formula; space group; system; theory; remark; result; measured
SnCuO2; No. 99; two-dimensional crystal, 1-layer-thick film; LDA; -; cleavage energy 0.41 J/m^2; -
SnO2; P3221; (0001) surface, 6.4 Å film; SevenNet-l3i5 (machine-learned potential); -; surface formation energy 0.72 J/m^2; -
SnGe2; Cm; -; PBE+D3(BJ); -; volume 27.2 Å³ per atom; -
LiAg2(0001) surface; No. 164; film thickness 20.5 Å; PBEsol; doubtful: it includes the strain energy of another functional's geometry; surface formation energy 0.80 J/m^2; -
β-cobalt aluminide(110) surface; -; film thickness 12.0 Å; PBE; -; calculated VBM–CBM gap 0.00 eV; bulk CoAl (Pm-3m): band gap = 0 eV (metallic, no gap)
Bi3SbSTe5; P1; neutral Te vacancy (site 5 of 5), 30-atom cell, from the pure elements; PET-OMat-S+D3(BJ) (machine-learned potential); -; E_form 1.42 eV; -
WMoTe4; No. 31; -; PET-OMAD-S (machine-learned potential); doubtful: it includes the strain energy of another functional's geometry; E_f -0.15 eV atom⁻¹; -
Ge3Si3N8; No. 146; neutral missing N atom (next to 1 Ge and 2 Si), cell size N_atoms = 28; PBE; -; "total spin magnetic moment of the cell 0.999 Bohr magnetons; largest on-site spin moment 0.192 Bohr magnetons"; -